First-principles data

[r²SCAN] K2S2O5 (P21/m, monoclinic): energy above the convex hull = 104 meV/atom, cohesive energy = 4.12 eV/atom, crystal density = 2.34 g cm⁻³; vs experiment: density 2.34 g/cm³ (K0_1 type)
[r2SCAN+rVV10] (C4H4N2)(C4H4O4) (P-1, triclinic): VB1–VB2 splitting = 0.00 eV
[r²SCAN] Sc2ZnGa2 (P4/mbm) (remark: metallic, and in good metals electrons carry most of the heat): Pugh's ratio B/G = 1.47, longitudinal acoustic velocity = 5.58 km s⁻¹, shear sound velocity = 3.33 km s⁻¹, Debye velocity = 3.69 km s⁻¹, T_D = 417 K, minimum phonon thermal conductivity = 0.98 W/m·K
[r²SCAN] Sr4MgRu3O12 (strontium magnesium ruthenium oxide) (Im-3m, cubic): average QTAIM atomic volume of Sr = 15.8 Å³, average QTAIM atomic volume of Mg = 4.3 Å³, average QTAIM atomic volume of Ru = 9.6 Å³, average QTAIM atomic volume of O = 12.3 Å³
[r2SCAN+U] KUNb6Cl18 (R3): average QTAIM atomic volume of K = 23.8 Å³, average QTAIM atomic volume of U = 21.9 Å³, average QTAIM atomic volume of Nb = 13.8 Å³, average QTAIM atomic volume of Cl = 28.6 Å³
[r2SCAN+U] Ca2LaCu2GaO7 (Ima2, orthorhombic): Bader partial charge averaged over Ca sites = 1.61 e, Bader partial charge averaged over La sites = 2.10 e, Bader partial charge averaged over Cu sites = 1.10 e, Bader partial charge averaged over Ga sites = 1.87 e, Bader partial charge averaged over O sites = -1.34 e
[r2SCAN+rVV10] AgGa2Br8 (silver gallium bromide) (C2/m, monoclinic): calculated bandgap = 0.48 eV
[r²SCAN] ScPd7Au4 intermetallic (P-1, triclinic): DOS at the Fermi level = 0.33 per eV per atom
[r²SCAN] KBi2CuS4 (potassium bismuth copper sulfide) (Cmc21, orthorhombic): d_NN(Cu–S) = 2.30 Å, d_NN(Bi–S) = 2.65 Å, d_NN(K–S) = 3.23 Å
[r²SCAN] La2Pd6As3 (P-62m): absorption cross section per unit volume of a small sphere in water from 400 to 700 nm = 18 μm²/μm³, absorption cross section per unit volume of a small sphere in water from 700 to 1350 nm = 5.6 μm²/μm³
[r²SCAN] Hf3Rh4Ge2Si2 (Immm, orthorhombic): Hf 5d orbital occupancy per atom = 3.0, centre of gravity of the occupied Hf 5d states with respect to the Fermi energy = -2.87 eV, Rh 4d orbital occupancy per atom = 8.3, centre of gravity of the occupied Rh 4d states with respect to the Fermi energy = -3.23 eV, Ge 4s orbital occupancy per atom = 1.3, centre of gravity of the occupied Ge 4s states with respect to the Fermi energy = -9.57 eV
[r²SCAN] Ta3Nb4Ru intermetallic (P4/mmm, tetragonal): CIELAB lightness L* = 82, redness (a*) = 1, color parameter b* = 7, CIELAB chroma = 7
[r²SCAN] La3BeScS7 (P63): incompressibility = 57 GPa
[r2SCAN+rVV10] KTlPb2Cl6 (R3): Pugh's ratio B/G = 4.61, longitudinal acoustic velocity = 2.24 km s⁻¹, shear sound velocity = 0.92 km s⁻¹, Debye velocity = 1.04 km s⁻¹, T_D = 97 K, minimum phonon thermal conductivity = 0.22 W/m·K
[r²SCAN] Cu2HfIn intermetallic (P63/mmc, hexagonal): unscreened Drude plasma energy = 3.79 eV, smallest principal Drude plasma energy ħω_p = 3.59 eV, position of the lowest plasmon resonance = 13.66 eV, solar absorptance of an opaque sample = 48 %, visible light transmittance of a 10 nm film = 19 %, width of the energy range where the principal components of Re ε differ in sign = 0.00 eV
[r²SCAN] LaPt3P (lanthanum platinum phosphide) (I4mm, tetragonal): Bader partial charge averaged over La sites = 1.70 e, Bader partial charge averaged over Pt sites = -0.58 e, Bader partial charge averaged over P sites = 0.05 e
[r²SCAN] BaNiPu2S4 (barium nickel plutonium sulfide) (Cmcm, orthorhombic): abs(m_spin) on Ni (SOC) = 0.27 μB, abs(m_spin) on Pu (SOC) = 4.54 μB
[r²SCAN] CaAgGe2 (calcium silver germanide) (P21/m, monoclinic): ΔH_f = -0.38 eV/atom
[r2SCAN+rVV10] C13H14BrNO4 (C2): N 2p orbital occupancy per atom = 1.9, mean energy of the filled nitrogen 2p states measured from the valence band edge = -8.04 eV, Br 4p orbital occupancy per atom = 5.0, mean energy of the filled bromine 4p states measured from the valence band edge = -1.87 eV
[r2SCAN+U] Ag2MgMnCl6 (silver magnesium manganese chloride) (R3, rhombohedral): total magnetic moment per atom = 0.00 Bohr magnetons per atom
[r²SCAN] PtAu15 (P-6m2): imaginary part of the dielectric constant due to interband transitions at 3 eV = 8.0, imaginary part of the dielectric constant due to interband transitions at 5 eV = 4.5
[r²SCAN] SrZn2InAl (I4mm): Zn NQCC (absolute value) = 6.39 MHz, maximum zinc nuclear quadrupole resonance (NQR) frequency = 1.71 MHz, electric field gradient V_zz at In = -1.72 ×10²¹ V/m², EFG asymmetry (In) = 0.00, In NQCC (absolute value) = 32.2 MHz, maximum indium nuclear quadrupole resonance (NQR) frequency = 5.36 MHz
[r2SCAN+rVV10] Ag2GeF8 (C2/m, monoclinic): average spin moment per Ag atom including induced moments = 1 μB
[r²SCAN] SrPtAs2 (strontium platinum arsenide) (Cmcm, orthorhombic): volume = 22.1 Å³ per atom